- RuNiAl2 intermetallic (P4/mmm, No. 123), -0.8% biaxial strain in the (001) plane: LAK density of states within about 0.2 eV of the Fermi energy 0.335 states/eV per atom, Fermi-surface average of vF 5.465 10⁵ m/s, strain energy per atom 1.780 meV/atom, average in-plane normal stress (+ tensile, − compressive) -2.867 GPa
- Ti3Co3GeSi2 (P-62m), -0.8% biaxial strain in the (0001) plane: DFT-PBE density of states within about 0.2 eV of the Fermi energy 0.733 states/eV per atom, strain energy per atom 1.772 meV/atom, average in-plane normal stress (+ tensile, − compressive) -2.303 GPa